First-principles data

At the transition-state theory on rev-vdW-DF2//r2SCAN+rVV10 (no better than guessing on published processes) level, the initial uptake of HfCl4 with no inhibitor on bare CoSi2(111), ending in a Si-Co-Si trilayer versus amorphous SiO2 with 4.1 OH per nm² (precursor at 10 Pa) (remark: this method missed its lab check on sticking probabilities; first steps on ideal surfaces, not a film's selectivity; one patch of a glass that a learned potential made; the limits are for a further step that takes 1 s or no time; the slab has a lower form; this approach missed its lab check on selectivity; uptake on CoSi2(111) may be too high) shows a lower-bound estimate of the decadic logarithm of the uptake-rate ratio of CoSi2(111) to SiO2 at 150 °C of -6.7, a lower-bound estimate of the decadic logarithm of the uptake-rate ratio of CoSi2(111) to SiO2 at 250 °C of -8.3, a lower-bound estimate of the decadic logarithm of the uptake-rate ratio of CoSi2(111) to SiO2 at 350 °C of -9.0, an upper limit of log10 of the uptake rate on CoSi2(111) over that on SiO2 at 150 °C of 0.1, an upper limit of log10 of the uptake rate on CoSi2(111) over that on SiO2 at 250 °C of 0.4 and an upper limit of log10 of the uptake rate on CoSi2(111) over that on SiO2 at 350 °C of 1.0.